Relaxed structures from a DFT study of Si on As's site at the As core of the 90° Shockley partial in AlAs (F-43m)

They can include metastable forms and reference structures, such as a clean host or a free molecule. Learned potentials proposed many of the starting structures, and made any amorphous part.

The defect in the dipole's cell (Al288As287Si, net moment 1 μB), relaxed in r2SCAN:
576
Lattice="19.6482 -19.728 0.0167 22.0094 19.728 -0.0284 0 0 16.0645" pbc="T T T"
Al 22.733 -16.02 0.012
As 15.682 -13.557 0.01
Al 18.007 -12.734 0.011
As 10.99 -10.269 0.022
As 17.979 -10.269 0.007
Al 20.302 -9.449 0.005
As 20.341 -6.987 0.005
As 27.233 -6.996 0
Al 22.662 -6.159 0.001
Al 29.543 -6.202 0.017
Al 8.612 -6.132 0.016
As 8.521 -3.672 0.017
As 22.791 -3.696 -0.001
As 29.61 -3.739 0.007
Al 3.815 -2.866 0.009
Al 18.212 -2.873 0
As 18.573 -0.429 -0.005
Al 1.107 0.419 0.009
Al 7.934 0.419 0.048
As 35.479 2.832 0.011
As 21.198 2.875 -0.006
Al 23.533 3.711 -0.01
Al 37.798 3.707 -0.012
Al 16.689 3.757 -0.003
As 30.65 6.119 0.039
As 16.752 6.197 0.006
As 23.638 6.171 -0.002
Al 19.052 7.002 -0.001
Al 25.971 6.984 0.002
Al 32.989 6.967 0.002
As 12.156 9.426 -0.01
As 19.067 9.453 0.006
As 26.002 9.451 0
Al 14.46 10.22 0.03
Al 21.368 10.283 -0.004
Al 28.329 10.276 0.011
As 21.325 12.743 -0.008
As 28.301 12.744 -0.006
Al 16.718 13.487 -0.002
Al 23.632 13.566 -0.012
As 23.515 16.027 -0.024
Al 18.882 16.829 -0.021
As 3.453 -0.416 0.063
Al 30.639 3.632 0.088
As 14.431 12.661 0.075
Al 31.932 -3.006 0.21
Al 13.989 0.623 0.227
As 32.498 -0.601 0.738
Al 11.63 0.617 1.394
As 34.79 -0.615 1.763
As 12.255 -3.584 1.864
As 28.846 -0.469 1.928
Al 24.367 0.426 1.933
As 10.97 2.942 1.924
As 16.982 -16.844 2.015
Al 19.293 -16.014 2.018
As 19.176 -13.557 2.016
As 26.067 -13.522 1.992
Al 14.477 -12.765 2.019
Al 21.486 -12.734 2.014
As 14.476 -10.281 2.014
As 21.454 -10.275 2.011
As 28.339 -10.272 1.997
Al 16.813 -9.451 2.017
Al 30.654 -9.515 2.008
Al 9.828 -9.407 2.034
Al 23.76 -9.445 2.01
As 30.644 -7.084 2.012
As 16.857 -6.98 2.021
As 23.792 -6.989 2.008
As 9.841 -6.912 2.022
Al 19.196 -6.162 2.014
Al 26.103 -6.179 2.004
Al 12.191 -6.072 1.955
As 5.032 -3.672 2.025
As 19.33 -3.699 2.018
As 26.2 -3.719 1.997
Al 35.15 -3.047 2.019
Al 21.672 -2.861 2.003
Al 28.512 -2.929 2.007
Al 14.695 -2.829 1.986
As 22.013 -0.411 1.988
Al 17.529 0.418 2.024
Al 39.331 0.431 1.973
As 4.229 2.872 2
As 17.765 2.873 2.006
As 24.695 2.877 1.991
Al 34.195 3.579 2.018
Al 20.074 3.706 2.005
Al 27.068 3.674 1.994
Al 6.488 3.762 1.964
Al 13.237 3.807 1.977
As 27.142 6.147 2.007
As 34.149 6.08 2.002
As 13.297 6.237 2.006
As 20.179 6.164 2.008
Al 8.714 7.019 1.958
Al 15.608 6.991 2.015
Al 22.491 6.999 2.006
Al 29.487 6.96 2.048
As 15.615 9.432 2.033
As 29.514 9.448 2.021
As 22.523 9.461 2.006
Al 17.91 10.255 2.015
Al 24.841 10.287 2.006
As 17.869 12.707 2.016
As 24.811 12.753 2
Al 20.158 13.548 2.002
Al 27.131 13.59 2.003
As 20.041 16.007 1.988
Al 22.327 16.848 1.984
As 22.005 19.305 1.986
Al 32.935 -6.301 2.121
Al 7.356 -2.802 2.058
As 15.238 -0.422 2.063
Al 4.641 0.428 2.053
As 31.764 2.78 2.148
As 7.026 -0.35 2.176
As 32.889 -3.867 2.257
Al 31.085 0.4 2.465
As 11.798 -0.398 3.705
Al 11.192 -2.778 3.932
As 38.126 -0.423 3.923
Al 27.707 0.411 3.891
Al 35.743 0.414 3.889
As 20.447 -16.851 4.025
Al 22.744 -16.019 4.027
As 15.679 -13.567 4.022
As 22.632 -13.565 4.022
Al 18.005 -12.741 4.022
Al 24.928 -12.736 4.015
As 10.992 -10.279 4.035
As 17.981 -10.278 4.02
As 24.887 -10.287 4.016
Al 20.303 -9.455 4.019
Al 27.19 -9.488 4.009
Al 13.316 -9.408 4.015
As 27.187 -7.051 4.014
As 20.345 -6.994 4.017
As 13.338 -6.915 3.995
Al 29.504 -6.334 4.022
Al 22.663 -6.161 4.014
Al 15.698 -6.128 4.025
Al 8.684 -6.02 4.033
As 29.491 -3.917 4.005
As 36.286 -3.774 4.05
As 15.8 -3.657 4.035
As 22.789 -3.702 4.009
As 8.713 -3.5 4.036
Al 3.795 -2.875 4.024
Al 18.185 -2.857 4.022
Al 25.11 -2.877 4.002
As 3.458 -0.421 4.021
As 25.399 -0.421 3.975
Al 1.131 0.424 4.002
Al 14.093 0.408 4.049
Al 20.909 0.423 4.022
As 28.214 2.838 4.03
As 14.327 2.873 3.967
As 21.207 2.875 4.011
As 35.455 2.858 4.008
As 7.57 3.016 3.997
Al 16.629 3.694 4.007
Al 23.541 3.71 4.002
Al 37.795 3.698 3.987
Al 9.867 3.8 3.954
As 16.725 6.149 4.021
As 9.859 6.239 3.961
As 23.649 6.175 4.01
Al 12.157 7.026 4.008
Al 19.03 6.975 4.015
Al 25.981 6.997 4.012
Al 32.99 6.955 4.017
As 19.056 9.43 4.018
As 12.151 9.458 4.017
As 26.023 9.472 4.011
Al 14.466 10.213 4.047
Al 21.358 10.269 4.015
Al 28.353 10.318 4.02
As 21.318 12.729 4.01
As 28.36 12.806 4.007
Al 16.723 13.5 4.033
Al 23.623 13.557 4.005
As 23.501 16.016 3.994
Al 18.881 16.85 3.987
As 18.56 -0.412 4.071
Al 30.626 3.621 4.146
As 30.648 6.107 4.079
As 14.448 12.647 4.09
Al 31.704 -3.043 4.264
Al 8.036 0.62 4.252
As 31.186 -0.624 4.799
Al 10.379 0.616 5.4
As 28.875 -0.619 5.778
As 34.81 -0.481 5.928
Al 39.304 0.421 5.94
As 10.98 2.945 5.939
As 16.96 -16.852 6.026
Al 19.279 -16.024 6.031
As 19.167 -13.565 6.033
As 26.066 -13.521 6.037
Al 14.512 -12.727 6.031
Al 21.479 -12.743 6.031
As 14.492 -10.254 6.019
As 21.445 -10.283 6.029
As 28.34 -10.271 6.019
Al 23.752 -9.456 6.022
Al 30.65 -9.496 6.044
Al 9.829 -9.41 6.042
Al 16.826 -9.442 6.026
As 16.869 -6.978 6.021
As 23.776 -7.003 6.025
As 9.841 -6.915 6.038
Al 19.205 -6.162 6.024
Al 26.088 -6.211 6.025
Al 12.189 -6.072 6.023
As 26.159 -3.76 6.022
As 5.011 -3.701 6.024
As 19.339 -3.702 6.019
As 12.248 -3.58 6.023
Al 28.472 -3.039 6.008
Al 21.679 -2.866 6.019
Al 35.123 -2.945 6.038
Al 7.327 -2.823 6.028
As 22.026 -0.417 6.023
Al 24.351 0.438 6.002
As 4.223 2.88 6.024
As 17.744 2.866 6.019
As 24.679 2.887 6.018
Al 13.268 3.741 5.978
Al 20.065 3.696 6.016
Al 27.038 3.699 6.019
Al 6.491 3.762 6.032
As 13.292 6.187 6.002
As 20.174 6.157 6.022
As 27.134 6.166 6.027
As 34.197 6.158 6.025
Al 8.717 7.015 5.982
Al 15.597 6.977 6.029
Al 22.489 6.989 6.018
As 22.52 9.451 6.021
As 29.51 9.464 6.033
Al 17.91 10.24 6.028
Al 24.839 10.274 6.019
As 17.878 12.689 6.029
As 24.803 12.738 6.012
Al 20.159 13.553 6.016
Al 27.122 13.569 6.01
As 20.04 16.016 5.999
Al 22.328 16.856 6
As 22.011 19.315 5.975
As 30.642 -7.061 6.053
Al 32.944 -6.293 6.111
Al 14.662 -2.805 6.063
As 6.782 -0.414 6.104
Al 4.495 0.424 6.059
Al 17.382 0.421 6.07
Al 34.275 3.69 6.052
Al 29.476 6.983 6.062
As 15.611 9.421 6.052
As 32.905 -3.855 6.198
As 14.991 -0.356 6.183
As 31.944 2.83 6.169
Al 32.591 0.445 6.497
As 10.232 -0.411 7.708
Al 10.844 -2.803 7.941
As 25.552 -0.417 7.95
Al 27.944 0.411 7.926
Al 35.956 0.394 7.896
As 20.437 -16.853 8.041
Al 22.734 -16.02 8.044
As 15.681 -13.558 8.043
As 22.634 -13.56 8.039
Al 18.006 -12.735 8.043
Al 24.922 -12.697 8.032
As 17.979 -10.27 8.039
As 24.899 -10.25 8.032
Al 27.21 -9.45 8.027
Al 13.325 -9.432 8.033
Al 20.302 -9.45 8.037
As 13.367 -6.956 8.01
As 20.341 -6.987 8.037
As 27.231 -6.999 8.035
Al 15.718 -6.152 8.032
Al 22.662 -6.159 8.034
Al 8.613 -6.132 8.049
As 36.275 -3.796 8.028
As 8.521 -3.671 8.049
As 15.849 -3.693 8.028
As 22.793 -3.696 8.03
Al 3.816 -2.866 8.042
Al 18.212 -2.873 8.032
Al 25.119 -2.863 8.026
As 18.572 -0.429 8.027
As 38.266 -0.434 7.977
Al 1.109 0.419 8.042
Al 20.897 0.424 8.015
As 35.474 2.832 8.045
As 7.63 2.885 8.013
As 21.197 2.875 8.027
As 28.248 2.856 8.003
As 14.392 3.02 8.017
Al 23.531 3.712 8.027
Al 37.796 3.705 8.019
Al 9.881 3.779 7.954
Al 16.688 3.757 8.029
As 9.856 6.216 7.984
As 16.752 6.197 8.038
As 23.638 6.172 8.031
Al 12.162 6.991 8.012
Al 19.052 7.002 8.033
Al 25.971 6.984 8.038
Al 32.989 6.969 8.037
As 12.156 9.426 8.022
As 19.068 9.453 8.039
As 26.002 9.45 8.033
Al 21.369 10.282 8.029
Al 28.329 10.276 8.044
As 21.325 12.742 8.025
As 28.301 12.744 8.026
Al 16.718 13.486 8.03
Al 23.632 13.566 8.021
As 23.516 16.026 8.009
Al 18.881 16.829 8.011
As 10.99 -10.267 8.054
Al 29.542 -6.209 8.057
As 29.606 -3.746 8.053
As 3.453 -0.416 8.095
Al 7.935 0.419 8.081
Al 30.643 3.636 8.131
As 30.651 6.121 8.065
Al 14.459 10.222 8.06
As 14.429 12.664 8.106
Al 31.925 -3.009 8.273
Al 13.989 0.623 8.26
As 32.457 -0.595 8.786
Al 11.629 0.618 9.428
As 34.767 -0.619 9.785
As 12.256 -3.583 9.896
As 16.979 -16.844 10.046
As 19.175 -13.557 10.048
As 26.066 -13.523 10.024
Al 21.485 -12.735 10.046
As 14.478 -10.278 10.046
As 21.452 -10.276 10.043
As 28.338 -10.274 10.03
Al 30.653 -9.517 10.042
Al 16.814 -9.449 10.049
Al 23.759 -9.446 10.043
As 30.642 -7.089 10.049
As 23.79 -6.99 10.04
Al 19.196 -6.162 10.046
Al 26.101 -6.18 10.04
Al 12.191 -6.072 9.988
As 19.331 -3.698 10.05
As 26.199 -3.721 10.033
Al 21.674 -2.861 10.036
Al 14.695 -2.829 10.018
As 28.863 -0.476 9.972
As 22.018 -0.411 10.016
Al 24.375 0.425 9.969
Al 39.323 0.431 10.003
As 4.229 2.871 10.032
As 10.97 2.943 9.956
As 17.765 2.873 10.038
As 24.699 2.876 10.023
Al 20.074 3.706 10.039
Al 27.074 3.671 10.04
Al 6.488 3.761 9.996
Al 13.237 3.807 10.01
As 27.145 6.145 10.041
As 34.153 6.087 10.035
As 13.297 6.237 10.039
As 20.179 6.164 10.041
Al 8.713 7.018 9.99
Al 15.607 6.992 10.047
Al 22.491 6.998 10.04
As 22.523 9.461 10.039
Al 17.909 10.256 10.047
Al 24.841 10.287 10.04
As 17.868 12.708 10.049
As 24.811 12.753 10.033
Al 20.156 13.549 10.034
Al 27.132 13.589 10.036
As 20.039 16.007 10.02
Al 22.325 16.849 10.015
As 22 19.305 10.015
Al 19.29 -16.015 10.05
Al 14.478 -12.762 10.053
Al 9.829 -9.406 10.067
As 16.857 -6.979 10.053
As 9.842 -6.911 10.055
As 5.032 -3.673 10.058
Al 35.132 -3.052 10.051
Al 28.51 -2.927 10.06
Al 7.357 -2.802 10.09
As 15.238 -0.422 10.095
Al 4.642 0.427 10.085
Al 17.53 0.418 10.057
Al 34.184 3.587 10.054
Al 29.491 6.957 10.083
As 15.614 9.433 10.064
As 29.516 9.447 10.052
Al 32.932 -6.298 10.154
As 7.026 -0.351 10.208
As 31.771 2.789 10.168
As 32.879 -3.875 10.308
Al 31.104 0.402 10.595
As 11.799 -0.398 11.738
Al 35.728 0.41 11.926
Al 24.926 -12.739 12.047
As 24.884 -10.291 12.048
Al 27.186 -9.492 12.042
Al 13.317 -9.406 12.047
As 27.182 -7.058 12.048
As 20.344 -6.995 12.049
As 13.339 -6.913 12.027
Al 22.662 -6.162 12.047
As 29.496 -3.926 12.042
As 22.787 -3.703 12.042
Al 25.109 -2.876 12.039
Al 11.192 -2.778 11.964
As 25.403 -0.423 12.004
As 38.118 -0.423 11.951
Al 1.128 0.423 12.033
Al 27.725 0.387 11.951
As 14.327 2.873 12
As 21.209 2.874 12.042
As 35.449 2.857 12.04
As 7.57 3.015 12.029
Al 16.628 3.695 12.04
Al 23.545 3.707 12.035
Al 37.788 3.696 12.019
Al 9.867 3.799 11.987
As 9.859 6.237 11.994
As 23.651 6.173 12.042
Al 12.157 7.025 12.041
Al 19.029 6.975 12.047
Al 25.983 6.996 12.045
As 12.15 9.457 12.05
As 26.024 9.471 12.044
Al 21.357 10.27 12.047
As 21.316 12.73 12.042
As 28.36 12.805 12.039
Al 23.622 13.557 12.037
As 23.5 16.016 12.025
Al 18.875 16.851 12.017
As 20.445 -16.852 12.057
Al 22.742 -16.021 12.058
As 15.679 -13.567 12.055
As 22.63 -13.567 12.054
Al 18.004 -12.741 12.054
As 10.993 -10.276 12.067
As 17.981 -10.278 12.052
Al 20.303 -9.455 12.051
Al 29.496 -6.331 12.056
Al 15.698 -6.127 12.058
Al 8.684 -6.02 12.066
As 36.28 -3.771 12.08
As 15.801 -3.656 12.067
As 8.713 -3.5 12.069
Al 3.794 -2.876 12.056
Al 18.187 -2.857 12.053
As 3.455 -0.422 12.052
As 18.563 -0.412 12.102
Al 14.093 0.408 12.081
Al 20.914 0.422 12.053
As 28.226 2.827 12.063
As 30.65 6.105 12.111
As 16.724 6.15 12.053
Al 32.99 6.958 12.051
As 19.055 9.431 12.05
Al 14.466 10.213 12.078
Al 28.355 10.315 12.052
As 14.447 12.643 12.121
Al 16.718 13.504 12.064
Al 30.642 3.613 12.182
Al 31.689 -2.963 12.302
Al 8.036 0.62 12.285
Si 31.161 -0.615 12.858
Al 10.379 0.615 13.433
As 28.914 -0.606 13.826
Al 28.469 -3.005 14.024
As 34.819 -0.478 13.976
Al 24.355 0.433 14.033
Al 39.299 0.419 13.97
As 10.98 2.945 13.972
As 24.684 2.884 14.049
Al 13.268 3.741 14.011
Al 20.065 3.695 14.047
Al 27.046 3.695 14.044
As 13.291 6.187 14.035
Al 8.716 7.014 14.014
Al 22.489 6.988 14.049
As 24.803 12.739 14.044
Al 20.157 13.554 14.047
Al 27.122 13.568 14.042
As 20.038 16.017 14.029
Al 22.326 16.856 14.031
As 22.009 19.315 14.006
As 16.958 -16.853 14.058
Al 19.276 -16.026 14.063
As 19.166 -13.566 14.065
As 26.065 -13.522 14.069
Al 14.515 -12.722 14.063
Al 21.478 -12.743 14.063
As 14.495 -10.25 14.052
As 21.444 -10.284 14.062
As 28.34 -10.273 14.051
Al 23.751 -9.456 14.054
Al 30.649 -9.495 14.076
Al 9.83 -9.41 14.074
Al 16.828 -9.44 14.059
As 30.643 -7.063 14.083
As 16.869 -6.976 14.053
As 23.775 -7.004 14.057
As 9.841 -6.914 14.071
Al 32.946 -6.292 14.143
Al 19.205 -6.161 14.056
Al 26.086 -6.207 14.056
Al 12.189 -6.071 14.055
As 26.162 -3.76 14.054
As 5.011 -3.701 14.056
As 19.338 -3.702 14.051
As 12.248 -3.579 14.056
Al 21.679 -2.866 14.051
Al 35.114 -2.94 14.07
Al 7.326 -2.823 14.06
Al 14.662 -2.805 14.095
As 6.781 -0.414 14.136
As 22.027 -0.418 14.055
Al 4.493 0.423 14.09
Al 17.384 0.421 14.102
As 4.222 2.879 14.056
As 17.745 2.866 14.051
Al 34.273 3.698 14.086
Al 6.49 3.761 14.064
As 20.174 6.157 14.054
As 27.136 6.163 14.059
As 34.203 6.166 14.057
Al 15.597 6.977 14.062
Al 29.479 6.98 14.093
As 15.61 9.421 14.084
As 22.52 9.451 14.052
As 29.511 9.462 14.067
Al 17.909 10.241 14.059
Al 24.838 10.275 14.051
As 17.876 12.69 14.06
As 32.904 -3.866 14.211
As 14.993 -0.356 14.215
As 31.957 2.846 14.211
Al 32.563 0.428 14.49
As 10.231 -0.412 15.74
Al 27.939 0.396 15.907
Al 35.968 0.395 15.926
As 13.367 -6.956 16.042
Al 10.843 -2.803 15.974
As 25.545 -0.415 15.993
As 38.277 -0.434 16.015
Al 20.898 0.423 16.046
As 28.245 2.847 16.034
As 7.63 2.885 16.045
As 14.393 3.019 16.049
Al 9.881 3.778 15.986
As 9.856 6.216 16.017
Al 12.162 6.991 16.045
As 20.437 -16.853 16.073
As 22.635 -13.559 16.071
Al 24.922 -12.697 16.064
As 24.9 -10.249 16.064
Al 13.324 -9.432 16.065
Al 27.211 -9.448 16.057
Al 15.718 -6.153 16.065
As 36.277 -3.796 16.056
As 15.849 -3.693 16.061
Al 25.117 -2.861 16.051
